Calculated properties

| Compound | Symmetry | Method | Formation energy [eV per atom] |
|---|---|---|---|
| cubic YRh2Zn | Fm-3m | DFT-r2SCAN | -0.65 |